First-principles data

When initially bare Rh(100), after adsorbing 13.9 Cl per nm² (1.15 nm² cell) is calculated with r²SCAN+rVV10 (remark: a rebuilt layer, which a real surface needn't reach; from a provisional projection; its electronic state is in doubt; r2SCAN+rVV10's magnetism here may be an artefact), the ⟨ICOHP⟩ of intact Rh–Rh back bonds, before modification, surface Rh sites taking up 2 added Cl is -1.32 eV and the avg. ICOHP (Rh–Rh back bonds, intact), after modification, surface Rh bound to 2 added Cl is -1.21 eV.